Crystal & Symmetry & Case & Theory & Mean outward NN displacement Δr around the defect [Å] & Displacement d$_{max}$ of the most displaced host atom [Å] \\
\hline
LaCuGa3 & I4mm & neutral Ga-on-Cu antisite, 25-atom cell & r²SCAN & 0.111 & 0.135 \\
ZrNbN$_2$ & P$\bar{3}$m1 & point defect v$_\text{Zr}^{0}$, cell size N$_{atoms}$ = 32 & GGA-PBE & 0.062 & 0.071 \\
KCo$_2$In$_9$ & P6/mmm & point defect v$_\text{In}^{0}$ (10-fold site), cell size N$_{atoms}$ = 24 & GGA-PBE & -0.049 & 0.172 \\
TiNbCN & P4/mmm & point defect v$_\text{Nb}^{0}$, cell size N$_{atoms}$ = 32 & GGA-PBEsol & -0.001 & 0.079 \\